Calculated properties

compound, space group, functional, bulk modulus [GPa]
monoclinic Sr2AlTe4, No. 11, PET-OMAD-S (machine-learned potential), 31